Computed values

* GaSb (F-43m) at a substitutional Te doping level of 2.7×10²⁰ cm⁻³ (Sb-site dopant fraction x = 1.56%), periodic array of neutral dopants, at the undoped r2SCAN+rVV10 lattice: r2SCAN meta-GGA (remark: not checked against measurements) Δ_SOC(E_F − E_C) for the undoped host with rigid bands at the same electron concentration n -0.004 eV
* freestanding (001)-oriented monoclinic Hf0.5Zr0.5O2 (P21/c) thin film with a thickness of 6 cation layers, Hf and Zr in alternate planes, 2×1 cell, bare, doped with 1 Ta for Hf and 1 N for O per 53 Å² cell, dopants in the outermost cation layer at the face with the lower vacuum level before doping: PBEsol on r2SCAN+rVV10 geometries (remark: not checked against measurements) Ta substitution energy, monoclinic TaON in, monoclinic HfO2 out -0.097 eV per Ta, change in the vacuum-level step ΔE_vac due to doping (high-E_vac minus low-E_vac surface, labeled before doping) 0.37 eV
* extra Ag atom in porous organosilicate glass (SiCOH) with two methyl groups to three Si, charge -1, Fermi level at mid-gap, mean over cells' lowest sites: r2SCAN meta-GGA (remark: not checked against measurements; the glass is a bond-switching model) solution energy with respect to elemental bulk Ag 4.04 eV, E_sol vs. isolated Ag atom 1.17 eV
* amorphous SiO2 with one OH group to six Si, containing one interstitial Ga atom, charge 0, mean over cells' lowest sites: PBEsol on r2SCAN geometries (remark: not checked against measurements; the glass is a bond-switching model) solution energy with respect to elemental bulk Ga 2.05 eV, E_sol vs. isolated Ga atom -1.02 eV
* gas-phase ion-pair formation e⁻ + Ru(acac)2(cod) → Ru(acac)2⁻ + cod⁺ + e⁻, acac: acetylacetonato, cod: 1,5-cyclooctadiene: r2SCAN-D4//ωB97X-D3(BJ) (remark: not checked against measurements) thermodynamic energy threshold E_thr at 0 K 9.54 eV
* aqueous conversion of [Ta(C2H2O3)(OH)4]⁻ (distorted octahedral, singlet, ligand bound by 1 alcohol O and 1 carboxyl O) to [TaO(C2H2O3)(OH)2]⁻ (square pyramidal, singlet, ligand bound by 1 alcohol O and 1 carboxyl O), balanced by liquid water; ligand, in any protonation state: glycolate: LC-ωPBE-D3(BJ)/SMD//B3LYP-D4 with no outer waters (remark: not checked against measurements) ΔG°(25 °C) 9.5 kJ mol⁻¹
* isolated Cr adatom on Cl-passivated Si(111) with one Cl per top-layer Si atom: transition-state theory on rev-vdW-DF2 with r2SCAN+rVV10's prefactor (remark: the same calculation in r2SCAN+rVV10 missed its lab check on barriers; the adatom is metastable, as it's lower once it enters or rearranges the surface; only a scale, as the barrier is under 3 kT) adatom hop rate per path along the easy diffusion direction at 250 °C 3.6e+11 s⁻¹, adatom hop rate per path along the easy diffusion direction at 400 °C 6.2e+11 s⁻¹
* amorphous InGaZnO4 with 6.9 OH/nm², reaction O-In(acac)2* + H2O → O-In(OH)(acac)* + Hacac (co-reactant's ligand exchange; following O-H* + In(acac)3 → O-In(acac)2* + Hacac; the grafted In is bonded to two O of the surface), 1.16 nm² cell: ωB97M-V//r2SCAN+rVV10 (remark: not checked against measurements; one patch of a glass that a learned potential made) E(separated products, best site found) − E(separated reactants) 0.59 eV
* ZB GaAs, Ag_{Ga}, net spin 2 μB at charge 0 and 1 μB at charge -1: r2SCAN meta-GGA (remark: the carrier changes its orbital on the way; such barriers missed their lab check, and real ones can be far lower) nonradiative electron capture barrier in the Marcus approximation, charge state 0 before capture 1.60 eV, Marcus hole-capture barrier, q = -1 0.10 eV
* NbB2 [P6/mmm], Cr migration by the interstitial mechanism: r2SCAN meta-GGA q_Bader(Cr) at the transition state 0.29 e, local magnetic moment on Cr in the transition state 0 μB, relaxation volume at the saddle point 18.2 Å^3, shortest Cr–B separation in the transition-state geometry 1.97 Å, shortest Cr–Nb separation in the transition-state geometry 2.07 Å
* CH3 adsorbed on Mo(110) precovered with 1.1 PhMe per nm², 1.75 nm² cell: rev-vdW-DF2 q_Bader(ads) -0.54 e, ΔWF on adsorption -0.12 eV, ω_max of the adsorbate (harmonic) 2835 1/cm
* cubic In2O3, Sn_{In}–Mg_{In} complex, charge +1, spin 1/2, on the In site with 6 O at a mean 2.18 Å and the In site with 6 O at a mean 2.19 Å, about C1 symmetry, nucleus: In with 5 O at 2.09 to 2.19 Å, 2.6 Å from the atom with the most spin: PBEsol on HSE06 geometries (remark: the isotropic part lacks core polarization) ¹¹⁵In isotropic hyperfine constant -113 MHz, anisotropic ¹¹⁵In hyperfine interaction constant b (A∥ = a + 2b) 1.31 MHz
* amorphous oxide of Ga and Zn in the atomic ratio 1:2, Zn atom (bonded to 4 O at 1.94 to 2.05 Å), defect-free, quenched sample 5: HSE06 on r2SCAN geometries (remark: such values missed their lab check; a learned potential made the glass) ⁶⁷Zn quadrupole coupling constant (C_Q) 29.3 MHz
* W-site Ta in amorphous W36Si14N50, mean over sites: r2SCAN meta-GGA (remark: a learned potential made the glass) Bader charge on the Ta atom 1.79 e, Bader volume of Ta 12.9 Å^3, magnetic moment of Ta 0 μB, shortest interatomic distance from Ta 2.05 Å
* diamond (C), H_{i}–Al_{C} complex, net spin 0 μB at charge 0 and 1 μB at charge -1: HSE06 hybrid DFT (remark: the pair isn't bound at some charges; one vibration describes it poorly; from an extrapolated curve; such values missed their lab check) electron–phonon coupling strength (Huang–Rhys factor) in charge state -1, from the geometry of charge state 0 25
* a-InGaZnO (In:Ga:Zn = 3:2:1), O atom (of a hydroxyl; neighbours Ga at 2.04 Å (which has 5 O), In at 2.22 Å (6 O), In at 2.41 Å (6 O); H at 0.972 Å; 0.97 Å from the defect) at interstitial H (charge +1; as a hydroxyl; nearest metals Ga at 2.5 Å, In at 2.6 Å, In at 2.8 Å, In at 3.1 Å and In at 3.3 Å): r2SCAN meta-GGA (remark: not checked against measurements; a learned potential made the glass; without the cell's charged background, about 0.2 eV higher per unit of positive charge; with the core hole its sign may differ) initial-state O 1s binding energy relative to the average for oxygen in the defect-free film 1.14 eV, initial-state ΔBE(O 1s) vs. the same atom without the defect 1.62 eV
* amorphous oxide of Ga and Zn in the atomic ratio 5:1, Ga atom (bonded to 4 O; 2.43 Å from the defect) at interstitial H (charge +1; as a hydroxyl; nearest metals Ga at 2.4 Å, Ga at 2.5 Å, Ga at 2.9 Å, Ga at 3.0 Å and Ga at 3.0 Å): HSE06 on r2SCAN geometries (remark: such values missed their lab check; a learned potential made the glass) gallium-71 quadrupolar coupling C_Q -13.4 MHz
* tetragonal-phase MoSi2(110) / TiN(111) (N-terminated) coincidence interface containing interstitial F, one solute atom per 0.71 nm², matched at 4:9 surface cells, rotated by 0.1°, TiN strained by 0.9% and 0.6%: GGA-PBEsol (remark: the same calculation in r2SCAN missed its lab check; an idealized interface, with no sites tried inside the TiN; the fracture surfaces are metastable) free-surface minus interface segregation energy per solute atom (Rice-Wang, negative = embrittling), with the solute on the MoSi2 fracture surface -2.30 eV
* the reaction Ti(CH3)Cl3* + Si* → Ti(CH3)Cl2* + SiCl* on Si/Ti-terminated Ti5Si3(0001): RPBE//rev-vdW-DF2 (remark: the program warned about an electronic state; the barrier may be too low, as DFT didn't follow the whole path) activation barrier from reactants adsorbed at infinite separation 0.94 eV
* clean InP(111)A-2×2, reaction AsH2C(CH3)3(g) → AsHC(CH3)3* + H* (dissociative adsorption; AsHC(CH3)3 goes to the In atom and H to the P atom) at two bonded surface atoms (bare In and bare P), 1.80 nm² cell: r2SCAN+rVV10 ZPE shift of the forward reaction barrier, from the adsorbed state -0.10 eV, ZPE correction to the transition state energy, referenced to the separated reactants -0.09 eV, change in the pre-reaction adsorption energy on including ZPE 0.01 eV, zero-point vibrational contribution to the energy of reaction, with the separated reactants as the zero of energy and the product as the final state 0.00 eV
* HfO2 [Pca21], N on O's site next to Si on Hf's site, charge +3, at a 3-fold site of O, C1 symmetry, local vibrational mode: the highest of 2: r2SCAN meta-GGA fractional contribution of the defect's nitrogen atom to the kinetic energy of the mode 0.62, fractional contribution to the kinetic energy of the mode from one oxygen atom located 1.47 Å from the defect nitrogen 0.16, fractional contribution to the kinetic energy of the mode from one oxygen atom located 1.46 Å from the defect nitrogen 0.14, fractional contribution of the defect's silicon atom to the kinetic energy of the mode 0.06
* amorphous ZrF4, reaction Zr* + 4 F* + 2 Zn(C2H5)2(g) → Zr vacancy + ZrF2(C2H5)2(g) + 2 ZnF(C2H5)(g) at a top Zr atom (originally bonded to 6 F), 1.39 nm² cell: rev-vdW-DF2//r2SCAN+rVV10 (remark: r2SCAN+rVV10 missed its lab check on which materials etch; one site of one small amorphous model) overall reaction energy per removed atom 4.76 eV
* antipolar orthorhombic Pbca ZrO2 with a cerium cation fraction of 12.5%, clamped to the polar phase's (001) plane at 0% biaxial strain, in its own lowest orientation, one quasi-random Zr28Ce4O64 cell: HSE06 on r2SCAN+rVV10 geometries (remark: not checked against measurements) energy relative to the polar orthorhombic Pca2_1 film 3.0 meV per formula unit
* thermal ALD of Co on Co(0001) from Co(CO)3(NO), then CH3CH2OH, doses: 10 Pa for 2 s then 100 Pa for 10 s, with 5 s purges: a mean-field microkinetic model on optB88-vdW//rev-vdW-DF2 (worse than guessing on published processes) (remark: this model missed its lab check; the model has no sink for the precursor's carbon, so any that stays limits growth; no growth of Co, with solid CoN (which is unstable to its elements at 300 °C, and so stands for an impure film) favoured; that may be false, as this functional puts deposition too far uphill) net growth per cycle (GPC) of Co at 100 °C 0.00 atoms/nm²
* short-circuited TiN(111)/wz-Al0.67Sc0.33N(0001)/TiN(111) heterostructure with each electrode terminated by its Ti plane, 8 cation planes thick, ordered alloy with zigzag chains of the rarer cation, rock-salt TiN strained to fit the film, single domain, with Ga in place of all the outermost cations at its top interface, polarized away from the top interface, planes counted from the interface that the polarization points away from: r2SCAN+rVV10 (remark: not checked against measurements; the electrode is strained by up to 5.6%; an interface reacted) cation ⟨q_Bader⟩ in cation layer 1 1.21 e, cation ⟨q_Bader⟩ in cation layer 2 2.23 e, cation ⟨q_Bader⟩ in cation layer 3 2.24 e, cation ⟨q_Bader⟩ in cation layer 4 2.24 e, cation ⟨q_Bader⟩ in cation layer 5 2.24 e, cation ⟨q_Bader⟩ in cation layer 6 2.24 e
* otherwise clean Si(001)-2×1, with its top layer of Ge, reaction B(C2H5)2* → BC2H5* + H* + C2H4(g) (β-hydride elimination; the group's β H atom goes to a surface Ge atom that is three or more bonds from its site) at the two atoms of one dimer (Ge-B(C2H5)2 and Ge-H), 2.36 nm² cell: HSE06-D3(BJ)//r2SCAN+rVV10 (remark: not checked against measurements) energy of reaction to the separated products 2.64 eV
* H(ads) on Ir(111) predosed with Cl to 7.8 atoms per nm², 1.03 nm² cell: rev-vdW-DF2 (remark: the search may have missed a lower arrangement of the layer) q_Bader(ads) -0.02 e, ΔWF on adsorption 0.08 eV, ω_max of the adsorbate (harmonic) 2160 1/cm
* otherwise unpassivated GaSb(110) surface, reaction C2H5* → H* + C2H4(g) (β-hydride elimination; the group's β H atom goes to a surface Sb atom that is three or more bonds from its site) at two bonded surface atoms (Ga-C2H5 and bare Sb), 1.58 nm² cell: transition-state theory on HSE06-D3(BJ)//r2SCAN+rVV10 (remark: not checked against measurements; its electronic state is in doubt; the products lie above the transition state) log10(k/s⁻¹) at 400 °C 0.6, log10(k/s⁻¹) at 550 °C 2.8, log10(k/s⁻¹) at 700 °C 4.3
* Rh [Fm-3m], Ti-Ti pair (Ti on Rh's site), 108-site supercell, 3.78 Å apart, on lattice sites 3.81 Å apart, sharing 4 host neighbours: r2SCAN meta-GGA relaxation volume change ΔV_rel on pairing -0.2 Å^3, maximum host-atom displacement 0.03 Å, Bader charge on Ti 1.53 e, shortest Ti-Rh interatomic distance 2.68 Å, Ti off-site displacement 0.01 Å
* polar Pca2₁ phase of HfO2 with 6.25 cat.% Gd and F on 3.12% of anion sites, stress-free, one quasi-random Hf30Gd2O62F2 cell, uniform polarization reversal with oxygen crossing the cation planes, through Pbcm: GGA-PBEsol (remark: not checked against measurements) reaction energy of polarization switching, E_final − E_initial, without dopant rearrangement 6.4 meV per formula unit, P_s along c (ΔP/2) 66.7 μC/cm2
* α-Al2O3, Zn_{Al}–Cl_{O} complex, charge +1, spin 1/2, about C1 symmetry, nucleus: Al with 6 O at 1.85 to 1.96 Å, 1.96 Å from the atom with the most spin: r2SCAN on HSE06 geometries e²qQ/h of ²⁷Al 4.04 MHz, site spin magnetisation (Voronoi-cell integration) -0.005 electrons
* hexagonal La2O3 [P-3m1], Ge_{La}, net spin 0 μB at charge +1 and 1 μB at charge 0: r2SCAN meta-GGA (remark: one charge is never the lowest (negative U); the host also self-traps holes; from an extrapolated curve; such barriers missed their lab check, and real ones can be far lower) Marcus hole-capture barrier, q = 0 0.36 eV